Within optB86b-vdW, Hf3Bi2Sb (#63) is found to have a formation energy of -0.3 eV/atom.
RbGe3As3 (Pnma) was studied in HSE06, with r²SCAN's spin-orbit correction, where its theoretical cell absorber E_g equals 1.47 eV.
ε-Cu3Sn (#59) was studied in DFT (r2SCAN), where its mass per unit volume equals 9.16 g/cm³, its decomposition energy (negative if stable) equals 32 meV/atom, its atomisation energy per atom equals 3.70 eV/atom and its N(E_F) equals 0.26 per eV per atom. When it is measured, the density is 8.9 g/cm³ (orthorhombic Cu3Ti type).
Within DFT (r2SCAN), the (001) surface of CaY2BeO5 (#33) (remark: may be polar) is found to have a surface energy σ of 1.6 J/m².
Ga2AlN3 (#44) was studied in AFQMC on cohesion (with the RPA's size correction), where its atomisation energy per atom calculated with AFQMC equals 4.991 eV/atom and its correlation fraction of the cohesive energy (E_coh^corr/E_coh) equals 41 %.
Within AFQMC on cohesion (against r²SCAN), MgIn2GeN4 (I-42m) is found to have a change in cohesive energy on going from DFT to auxiliary-field QMC of 0.09 eV/atom.
Within DFT (r2SCAN), strontium magnesium tungstate (#87) is found to have a magnetic moment of 0.0 μ_B/atom.
Ti4CrGe3 (#140) was studied in DFT (r2SCAN), where its bulk modulus equals 134 GPa.
Within DFT (r2SCAN), YNi4O8 (#166) is found to have a theoretical electronic band gap of 0.0 eV.
Within hybrid DFT (HSE06), MoMn2P12 (C2/c) is found to have a theoretical electronic band gap of 0.8 eV.
Within DFT (r2SCAN), SrIr2P2 (#154) is found to have an average volume per atom of 19 Å³/atom.
Ga2Si2O7 (P21/c) was studied in hybrid DFT (HSE06), where its formation energy equals -2.4 eV/atom.